First-principles data

RPBE//r2SCAN+rVV10 gives the reaction ZrBr2* + F* + SiBr4(g) → ZrBr3* + SiFBr3(g) at a top Zr atom (originally bonded to 6 F) on ZrF4 (β polymorph), (-111) surface (1.80 nm^2 surface supercell) (remark: not checked against measurements; a state may be metastable) a reaction energy for uptake of the ligand of 0.21 eV.

r2SCAN+rVV10//rev-vdW-DF2 predicts that the reaction SiH3N(C(CH3)(NCH3))(CH3)* → SiH2N(C(CH3)(NCH3))(CH3)* + H* on Ru(10-15) (remark: the same calculation in rev-vdW-DF2 missed its lab check; it probably has a faster way to split) has an energy barrier for the surface reaction from the adsorbed initial state of 0.04 eV and a transition-state energy referenced to the vapor-phase reactant of -5.23 eV.

HSE06 ΔSCF on r2SCAN+rVV10 geometries predicts that an F atom (in F5H5HfN3W; bonded to W; accepting an H bond from N; one of 3 alike) of the adsorbed product of the step Hf-N-H* + WF6 → Hf-N-WF5* + HF (earlier: HfCl4 binds at N-H and loses Cl as HCl, then NH3 replaces the grafted group's Cl with NH2, releasing HCl (three times)) on β-Si3N4 (0001) with surface densities of 6.0 nm⁻² for NH2 and 6.0 nm⁻² for NH (surface coverage 0.67 nm⁻²) (remark: not checked against measurements; the product may have lower forms) has a F 1s XPS chemical shift referenced to the F atom bonded to W in the free WF6 molecule of -4.46 eV.

r2SCAN+rVV10//rev-vdW-DF2 predicts that the sublimation Sb2Cl10(s) → Sb2Cl10(g) (SMILES [Cl][Sb-]1([Cl])([Cl])([Cl])[Cl+][Sb-]([Cl])([Cl])([Cl])([Cl])[Cl+]1) (molecular crystal in the P21/c structure, primitive cell of 4 formula units) (remark: the same calculation in rev-vdW-DF2 missed its lab check on differences between like compounds) has an E_sub (no ZPE or thermal corrections) of 116.9 kJ/mol and a solid-to-gas enthalpy change at 298 K of 111.9 kJ/mol.

a collision-limit estimate on CCSD(T)//PBE0-D3(BJ) predicts that the gas-phase reaction SeBr2 → SeBr + Br (remark: not checked against measurements) has a log10 of an upper bound on the high-pressure rate constant in s⁻¹ at 200 °C of -5.2, a log10 of an upper bound on the high-pressure rate constant in s⁻¹ at 300 °C of -1.6 and a log10 of an upper bound on the high-pressure rate constant in s⁻¹ at 400 °C of 1.0.

LAK + Landauer transport predicts that the Σ15 (5-12)[11-2] symmetric tilt grain boundary in CsCl-type IrAl (remark: the same calculation in r2SCAN missed its lab check on pure metals' clean boundaries) has a RA of 7.60 fΩ m², an electron reflection coefficient R (mean) of 68.3 % and a conductance per area from the Landauer formula of 0.08979 ×10¹⁵ S/m².

HSE06-D3//r2SCAN+rVV10 gives Hf(NEtMe)4 adsorbed on α-cristobalite SiO2(101) with 4.9 single silanols per nm² (coverage 0.61 per nm², reacted: HfC12H34N4 (with H2 from the surface, on O)) (remark: the same calculation in r2SCAN+rVV10 missed its lab check; other products may be lower) a ΔE_ads, reactive, from the gas phase (exothermic < 0) of -2.96 eV.

r2SCAN + T-matrix and Boltzmann transport predicts that H on P's site in zinc-blende GaP (F-43m) (neutral, H relaxed off the site, like an interstitial beside a vacancy, 1e20 defects/cm³) (remark: this method missed its lab check) has a phonon thermal conductivity at 200 K of 45.5 W/m·K, a phonon thermal conductivity at 400 K of 25.7 W/m·K and a phonon thermal conductivity at 600 K of 18.8 W/m·K.

RPBE on r2SCAN geometries predicts that W(i) in TiSi2 (Fddd) (remark: not checked against measurements; it pushes an atom of Ti off its site) has a dissolution energy of W, referenced to bulk W of 3.12 eV.

r2SCAN+rVV10//rev-vdW-DF2 gives *HCO → *CH + *O over Cu(111) (remark: not checked against measurements) a reaction energy with each species adsorbed separately of 0.36 eV.

HSE06 on r2SCAN geometries predicts that a Zn atom (bonded to 4 O; 3.73 Å from the defect) at interstitial H (charge -1; as a hydroxyl; nearest metals Zn at 2.5 Å, Zn at 2.6 Å, Zn at 2.7 Å, In at 2.8 Å and Zn at 3.0 Å) in a-In-Zn-O (cation ratio In:Zn = 1:1) (remark: such values missed their lab check; a learned potential made the glass; it may ionize in a larger cell; metals trap two of the electrons, and in HSE06 such forms are almost never as stable as charge +1; includes a lasting rearrangement of the glass) has a ⁶⁷Zn quadrupole coupling constant (C_Q) of 26.1 MHz.

ωB97X-D3(BJ) gives the gas-phase oxidative addition Pt(acac)2 + NH3 → PtH(acac)2(NH2) (acac: acetylacetonate) an activation entropy at 298 K and 1 bar relative to the separated reactants on the singlet surface of -130.4 J/(mol K) and a ZPE contribution to ΔH‡ relative to the separated reactants on the singlet surface of -5.3 kJ/mol.

PBE0-D3(BJ)//ωB97X-D3(BJ) gives the gas-phase dissociative ionization e⁻ + AlMe(SiH3) → Al(SiH3) + CH3⁺ + 2 e⁻ (remark: not checked against measurements) a 0 K thermochemical threshold energy of 12.17 eV.

r2SCAN+rVV10 predicts that a Pca2_1 Hf0.5Zr0.5O2 (101) slab in vacuum (4 cation layers) (polarized along c, alternating planes of hafnium and zirconium, F⁻ attached to the positive face and fluorine substituted for oxygen on the negative face, 1 of each per 37 Å²) (remark: not checked against measurements) has an avg. cation Bader charge, cation layer no. 1 from positive polar face of 2.62 e, an avg. cation Bader charge, cation layer no. 2 from positive polar face of 2.66 e, an avg. cation Bader charge, cation layer no. 3 from positive polar face of 2.67 e and an avg. cation Bader charge, cation layer no. 4 from positive polar face of 2.61 e.

r2SCAN ΔSCF gives the nearest metal to an H on metal at interstitial H (charge -1) in amorphous multicomponent oxide with In, Ga and Zn cations in a mole ratio of 2:1:2 (remark: not checked against measurements; a learned potential made the glass; without the cell's charged background, about 0.2 eV higher per unit of positive charge; some sites include a lasting rearrangement of the glass; most sites probably have a lower form) a Zn 2p core-level shift (CLS) averaged over 9 Zn sites and referenced to the mean Zn binding energy in the defect-free film of -0.15 eV, a lowest Zn 2p binding energy shift among 9 Zn sites with respect to the Zn average in the defect-free film of -0.72 eV and a maximum ΔEB(Zn 2p) over 9 Zn-occupied sites, referenced to the mean for Zn in the defect-free film of 0.35 eV.

transition-state theory on HSE06-D3(BJ)//r2SCAN+rVV10 with a ωB97M-V cluster correction predicts that the etch step H2O2(g) → H2O (near the surface, with no covalent bond to it) + O (on its neighbour Si and the site's own Si), with the surface's Si-Si (the named bond) parted (the first reaction of H2O2 near the Si-Si back bond of (*Si)2SiF2; once the site has reacted with 1 HF) on Si(111):H with one H per top Si (1.15 nm^2 surface supercell) (remark: r2SCAN+rVV10 missed its lab check on barriers; another bond may react more easily) has a log10(rate/s⁻¹) per free site, from the gas at 1 Torr and 25 °C of -8.4, a log10(rate/s⁻¹) per free site, from the gas at 1 Torr and 250 °C of -4.2, a log10(rate/s⁻¹) per free site, from the gas at 1 Torr and 600 °C of -1.7, a log10 of the surface reaction rate constant in s⁻¹ at 25 °C, from the adsorbed state of -2.5, a log10 of the surface reaction rate constant in s⁻¹ at 250 °C, from the adsorbed state of 3.5 and a log10 of the surface reaction rate constant in s⁻¹ at 600 °C, from the adsorbed state of 6.7.